Calculations on BiOF (space group R-3m) with r²SCAN yield an electron band mass of 0.52 m0.
Calculations on orthorhombic CSe (space group Pnma, orthorhombic) with r2SCAN+D3(BJ) yield an electron band mass of 1.06 m0.
With HSE06+D3(BJ), we obtain for monoclinic C13H10N4Te5 (space group C2, monoclinic) (remark: doubtful) an electron band mass of 3.59 m0.
Calculations on trigonal PbMnCdF6 (space group P312, trigonal) with PBEsol+U yield an electron band mass of 0.62 m0.
With r²SCAN, we obtain for monoclinic Na6AsPS8 (space group Pm, monoclinic) (uniaxial strain ε = -1% along [001]) (remark: doubtful) an electron band mass of 2.06 m0.
With r²SCAN, we obtain for monoclinic CaMgV2O7 (space group C2, monoclinic) an electron band mass of 2.73 m0.
Calculations on monoclinic C8H6Se2 (space group P21/c, monoclinic) with HSE06+D3 (remark: doubtful: the result may have an error that comes from the set-up or the analysis) yield an electron band mass of 2.79 m0.
Calculations on C3H20N4Se10 (space group Fmm2) (on the lattice of C3H20N4S10) with LDA yield an electron band mass of 0.92 m0.
With r²SCAN, we obtain for monoclinic Cu2CdSiS3Se (space group Cm, monoclinic) an electron band mass of 0.19 m0.
Calculations on triclinic C6Cl8O4 (space group P-1, triclinic) (at 3 gigapascals) with r2SCAN+D4 (remark: doubtful) yield an electron band mass of 5.29 m0.
Calculations on monoclinic CsKNH5 (space group Cm, monoclinic) with GGA-PBEsol (remark: doubtful) yield an electron band mass of 0.96 m0.
Calculations on beta-oxygen (space group R-3m, rhombohedral) with PBEsol+D3 (remark: doubtful) yield an electron band mass of 3.00 m0.